Calculated properties

* rhombohedral Cd2Hg3Te5 (cadmium mercury telluride) in R3m: Stillinger-Weber (force field) second-order elastic constant C44 14.87 GPa, ν (Hill average) 0.328, aggregate compressional wave velocity VP 2.993 km s⁻¹, transverse wave speed cT in a polycrystalline solid 1.515 km s⁻¹, Debye temperature from elastic wave velocities 156.4 K
* tetragonal W-Mo compound W5Mo3 in P4/mmm: PBEsol second-order elastic constant C44 137.3 GPa, ν (Hill average) 0.291, aggregate compressional wave velocity VP 5.609 km s⁻¹, transverse wave speed cT in a polycrystalline solid 3.046 km s⁻¹, Debye temperature from elastic wave velocities 405.3 K
* TaRhCoCu in F-43m: PBEsol second-order elastic constant C44 126.8 GPa, ν (Hill average) 0.401
* tetragonal Fe-Co-Mn-Ni compound Fe6Co2MnNi in P4mm: MACE-MPA-0 (machine-learned potential) second-order elastic constant C44 132.1 GPa, ν (Hill average) 0.291, aggregate compressional wave velocity VP 5.819 km s⁻¹, transverse wave speed cT in a polycrystalline solid 3.161 km s⁻¹, Debye temperature from elastic wave velocities 463.5 K
* hexagonal MgAl2P2 (magnesium aluminum phosphide) in P63/mmc: r2SCAN second-order elastic constant C44 38.40 GPa, ν (Hill average) 0.236, aggregate compressional wave velocity VP 7.773 km s⁻¹, transverse wave speed cT in a polycrystalline solid 4.567 km s⁻¹, Debye temperature from elastic wave velocities 560.8 K
* hexagonal Hf-Zr-Al compound HfZrAl in P63/mmc: MACE-MPA-0 (machine-learned potential) second-order elastic constant C44 65.20 GPa, ν (Hill average) 0.275, aggregate compressional wave velocity VP 4.809 km s⁻¹, transverse wave speed cT in a polycrystalline solid 2.679 km s⁻¹, Debye temperature from elastic wave velocities 326.4 K
* trigonal SnGe4Si7 in P3m1: PET-MAD-S 1.6 (machine-learned potential) second-order elastic constant C44 39.68 GPa, ν (Hill average) 0.252, estimated Vickers hardness (empirical correlation) 6.767 GPa, aggregate compressional wave velocity VP 5.963 km s⁻¹, transverse wave speed cT in a polycrystalline solid 3.434 km s⁻¹, Debye temperature from elastic wave velocities 404.8 K
* trigonal Al3PAs2 in P-3m1: GFN1-xTB (tight binding) second-order elastic constant C44 59.03 GPa, ν (Hill average) 0.314, aggregate compressional wave velocity VP 5.658 km s⁻¹, transverse wave speed cT in a polycrystalline solid 2.950 km s⁻¹, Debye temperature from elastic wave velocities 384.4 K
* tetragonal Nb-Mo-Co-Al compound Nb2MoCo6Al3 in P4/mmm: MACE-MPA-0 (machine-learned potential) second-order elastic constant C44 101.6 GPa, ν (Hill average) 0.302, aggregate compressional wave velocity VP 6.662 km s⁻¹, transverse wave speed cT in a polycrystalline solid 3.548 km s⁻¹, Debye temperature from elastic wave velocities 505.0 K
* tetragonal MoNi9As2 (molybdenum nickel arsenide) in P4/mmm: MACE-MPA-0 (machine-learned potential) second-order elastic constant C44 64.13 GPa, ν (Hill average) 0.350, aggregate compressional wave velocity VP 5.316 km s⁻¹, transverse wave speed cT in a polycrystalline solid 2.550 km s⁻¹, Debye temperature from elastic wave velocities 375.3 K
* tetragonal Ni-Sn compound NiSn2 in I4/mcm: MACE-MPA-0 (machine-learned potential) second-order elastic constant C44 23.34 GPa, ν (Hill average) 0.339, aggregate compressional wave velocity VP 3.998 km s⁻¹, transverse wave speed cT in a polycrystalline solid 1.974 km s⁻¹, Debye temperature from elastic wave velocities 245.5 K
* tetragonal Nb-Re compound Nb8Re in I4/mmm: PET-OMat-S (machine-learned potential) second-order elastic constant C44 15.23 GPa, ν (Hill average) 0.432, aggregate compressional wave velocity VP 4.803 km s⁻¹, transverse wave speed cT in a polycrystalline solid 1.666 km s⁻¹, Debye temperature from elastic wave velocities 215.8 K
* hexagonal tungsten digermanide in P6222: HSE06 second-order elastic constant C44 112.2 GPa, ν (Hill average) 0.250, aggregate compressional wave velocity VP 5.423 km s⁻¹, transverse wave speed cT in a polycrystalline solid 3.130 km s⁻¹, Debye temperature from elastic wave velocities 420.1 K
* Ga5P2AsSb2 in I-4m2, on the lattice of In5P2AsSb2: PET-OMAD-S+D3(BJ) (machine-learned potential) second-order elastic constant C44 32.20 GPa, ν (Hill average) 0.057, aggregate compressional wave velocity VP 3.685 km s⁻¹, transverse wave speed cT in a polycrystalline solid 2.525 km s⁻¹, Debye temperature from elastic wave velocities 268.2 K
* cubic Ti-Co-Cu-Al compound TiCoCuAl in F-43m: r2SCAN second-order elastic constant C44 106.1 GPa, ν (Hill average) 0.317, aggregate compressional wave velocity VP 6.477 km s⁻¹, transverse wave speed cT in a polycrystalline solid 3.356 km s⁻¹, Debye temperature from elastic wave velocities 479.4 K
* Rh7Ni2 in P-31m: MACE-MPA-0 (machine-learned potential) second-order elastic constant C44 109.4 GPa, ν (Hill average) 0.294, aggregate compressional wave velocity VP 6.138 km s⁻¹, transverse wave speed cT in a polycrystalline solid 3.316 km s⁻¹, Debye temperature from elastic wave velocities 461.4 K
* rhombohedral W-Ru-Co compound WRu2Co in R-3m: PET-OMat-S (machine-learned potential) second-order elastic constant C44 106.9 GPa, ν (Hill average) 0.297, aggregate compressional wave velocity VP 5.432 km s⁻¹, transverse wave speed cT in a polycrystalline solid 2.918 km s⁻¹, Debye temperature from elastic wave velocities 403.5 K
* cubic ZrRuFeSi (zirconium ruthenium iron silicide) in F-43m: r2SCAN second-order elastic constant C44 98.80 GPa, ν (Hill average) 0.287, aggregate compressional wave velocity VP 6.726 km s⁻¹, transverse wave speed cT in a polycrystalline solid 3.677 km s⁻¹, Debye temperature from elastic wave velocities 507.9 K
* trigonal V-Mo compound V5Mo in P-3m1: MACE-MPA-0 (machine-learned potential) second-order elastic constant C44 62.90 GPa, ν (Hill average) 0.414, aggregate compressional wave velocity VP 5.920 km s⁻¹, transverse wave speed cT in a polycrystalline solid 2.267 km s⁻¹, Debye temperature from elastic wave velocities 319.7 K
* Sc3Ir2Hg3 in P-62m, on the lattice of Sc3Ir2Ag3: MACE-MPA-0 (machine-learned potential) second-order elastic constant C44 39.03 GPa, ν (Hill average) 0.334, aggregate compressional wave velocity VP 3.728 km s⁻¹, transverse wave speed cT in a polycrystalline solid 1.860 km s⁻¹, Debye temperature from elastic wave velocities 234.2 K
* tetragonal Pt-Cu-Al compound Pt5CuAl4 in P4/mmm: PET-OMat-S (machine-learned potential) second-order elastic constant C44 70.60 GPa, ν (Hill average) 0.398
* rhombohedral Hg5Cd3Se4Te4 in R3m: Stillinger-Weber (force field) second-order elastic constant C44 16.93 GPa, ν (Hill average) 0.323, aggregate compressional wave velocity VP 3.135 km s⁻¹, transverse wave speed cT in a polycrystalline solid 1.603 km s⁻¹, Debye temperature from elastic wave velocities 170.5 K
* CuZrP2 in P4/nmm: PET-OMat-S (machine-learned potential) second-order elastic constant C44 72.32 GPa, ν (Hill average) 0.276, aggregate compressional wave velocity VP 6.201 km s⁻¹, transverse wave speed cT in a polycrystalline solid 3.449 km s⁻¹, Debye temperature from elastic wave velocities 463.2 K
* hexagonal GeSSe in P63mc: LDA second-order elastic constant C44 15.64 GPa, ν (Hill average) 0.285
* tetragonal Y-Rh-Al compound YRh2Al2 in I4/mmm: MACE-MPA-0 (machine-learned potential) second-order elastic constant C44 27.52 GPa, ν (Hill average) 0.398, aggregate compressional wave velocity VP 4.767 km s⁻¹, transverse wave speed cT in a polycrystalline solid 1.963 km s⁻¹, Debye temperature from elastic wave velocities 252.0 K
* trigonal Zr3TiC2Ga2 in P3m1, in the unit cell of Zr3TiC2Sn2: PET-MAD-S 1.6 (machine-learned potential) second-order elastic constant C44 65.74 GPa, ν (Hill average) 0.162, aggregate compressional wave velocity VP 5.766 km s⁻¹, transverse wave speed cT in a polycrystalline solid 3.661 km s⁻¹, Debye temperature from elastic wave velocities 463.1 K
* trigonal SrCd2Sb2 (strontium cadmium antimonide) in P-3m1, in the unit cell of SrCd2As2: MACE-MPA-0 (machine-learned potential) second-order elastic constant C44 15.03 GPa, ν (Hill average) 0.391, aggregate compressional wave velocity VP 3.826 km s⁻¹, transverse wave speed cT in a polycrystalline solid 1.621 km s⁻¹, Debye temperature from elastic wave velocities 183.1 K
* tetragonal Ir-Cu-Al compound IrCu4Al5 in P4/mmm: PET-OMat-S (machine-learned potential) (remark: doubtful: it relaxed to a cell whose proportions differ from the given one's by over 8%) second-order elastic constant C44 77.42 GPa, ν (Hill average) 0.408
* trigonal Hg6S4SeTe in P3m1: Stillinger-Weber (force field) second-order elastic constant C44 18.74 GPa, ν (Hill average) 0.350, aggregate compressional wave velocity VP 3.291 km s⁻¹, transverse wave speed cT in a polycrystalline solid 1.581 km s⁻¹, Debye temperature from elastic wave velocities 176.8 K
* Cu2Cr3VS8 in R-3m: SevenNet-0 (machine-learned potential) second-order elastic constant C44 31.15 GPa, ν (Hill average) 0.345, aggregate compressional wave velocity VP 5.847 km s⁻¹, transverse wave speed cT in a polycrystalline solid 2.846 km s⁻¹, Debye temperature from elastic wave velocities 369.4 K
* hexagonal Ta-Mo-Ir compound TaMoIr6 in P-6m2: MACE-MPA-0 (machine-learned potential) second-order elastic constant C44 163.1 GPa, ν (Hill average) 0.285, aggregate compressional wave velocity VP 5.564 km s⁻¹, transverse wave speed cT in a polycrystalline solid 3.053 km s⁻¹, Debye temperature from elastic wave velocities 412.7 K
* trigonal Zn5Cd3S6Te2 in P3m1: PET-OMAD-S (machine-learned potential) second-order elastic constant C44 10.57 GPa, ν (Hill average) 0.369, aggregate compressional wave velocity VP 4.116 km s⁻¹, transverse wave speed cT in a polycrystalline solid 1.876 km s⁻¹, Debye temperature from elastic wave velocities 220.2 K